Compound; System; Method; Remark; Electron-impact TICS at 100 eV [Å²]; Electron-impact TICS at 200 eV [Å²]; Electron-impact TICS at 500 eV [Å²]; Electron-impact TICS at 1000 eV [Å²]
gaseous AlH2(SiH3); name: dihydrido(silyl)aluminium; binary-encounter-Bethe (BEB) theory on G0W0 levels//ωB97X-D3(BJ); not checked against measurements; 8.20; 5.88; 3.19; 1.87